Calculated properties

## wurtzite GaN (space group P63mc), Sc-for-Ga substitution next to a Ca-for-Ga substitution (ScGa–CaGa), charge +1, spin 1, about Cs symmetry, nucleus: Ga with 4 N at 1.92 to 1.96 Å, 1.96 Å from the atom with the most spin, mean of 2 alike
PBEsol on HSE06 geometries results
quadrupole coupling eQVzz/h of ⁶⁹Ga: 13.8 MHz
net spin on the atom (in its Voronoi cell): -0.001 electrons